Compound; Symmetry; Method; Remark; E_form [eV/atom]
ZnAu₂O₄; I4₁/a; rev-vdW-DF2; doubtful: it includes the strain energy of another functional's geometry; -0.60
BiCN₂F; Cmcm; vdW-DF3-opt1; doubtful: it includes the strain energy of another functional's geometry; -0.59
Sr8TiRuO12; R-3; MACE-MPA-0 (machine-learned potential); -; -2.74
FeMn₃Sc₂; P6₃/mmc; r2SCAN meta-GGA; doubtful; 0.08
Ru7Sn3; C2/m; PET-OMAD-S (machine-learned potential); -; 0.17
AlNi₃WMo₂Ge₂; Pm; DFT (PBEsol); -; -0.14
ThSi2-type YSi2; I41/amd; HSE06 hybrid DFT; -; -0.57
ordered TiIn₀.₈Al₀.₂; P4/mmm; HSE06 hybrid DFT; doubtful: it includes the strain energy of another functional's geometry; -0.28
Au₂In₃P₅; P4/mmm; PET-OMat-S (machine-learned potential); -; 0.15
C₃H₃BrN₂O₃; P2₁/m; r2SCAN+rVV10; -; -0.12
Sn₂Mo₃V₃; R3̄; SevenNet-l3i5 (machine-learned potential); -; -0.07
Mo₂Mg₄N; I4/mmm; TM; -; 0.43
LaPtGeSi; Cmcm; HSE06 hybrid DFT; -; -1.16
InAl4N2P3; I-4m2; HSE06 hybrid DFT; doubtful: it includes the strain energy of another functional's geometry; -0.63
NbWIr6; P-3m1; DFT (PBEsol); -; -0.51
Fe2NiPd; P4/mmm; SevenNet-0 (machine-learned potential); -; -0.02
Sc₂GeS; P3m1; LAK; doubtful: it includes the strain energy of another functional's geometry; -1.29
HfZrS3Se; Pm; SevenNet-0+D3(BJ) (machine-learned potential); -; -1.58
Ti2Nb2CoAl7; Imm2; PET-OMat-S (machine-learned potential); -; -0.38
Mg3Rh4Ga; P4/mmm; r2SCAN meta-GGA; -; -0.59
Au₃RuLa₄; Pmm2; TM; doubtful: it includes the strain energy of another functional's geometry; -0.54
Ga₈CuFeRh₆; I4/mmm; r2SCAN meta-GGA; doubtful: it includes the strain energy of another functional's geometry; -0.54
Hf₂LaKO₆; Fm3̄m; LAK; doubtful: it includes the strain energy of another functional's geometry; -3.60
RuLaLi₂O₆; Fm3̄m; r2SCAN meta-GGA; -; -1.65
PtGeO; Pca2₁; DFT (PBEsol); -; -0.86
Co₇Ag₂Ru₃; P3m1; r2SCAN-L; doubtful: it includes the strain energy of another functional's geometry; 0.25
AsTaO₄; Cmc2₁; SevenNet-l3i5 (machine-learned potential); -; -2.05
ordered TaW₀.₅Mo₀.₅Co₄; P3m1; optB88-vdW; doubtful: it includes the strain energy of another functional's geometry; -0.11
Nb3CrAl2Si2; P3m1; MS0; -; 0.08
Mn2IrZn2PtAl2; P-4m2; HSE06 hybrid DFT; -; -0.52
Sn2BiSbSe5; Cmc21; PET-OMAD-S (machine-learned potential); -; -0.28
CuScS₂O₈; C2/m; TPSS; doubtful: it includes the strain energy of another functional's geometry; -1.65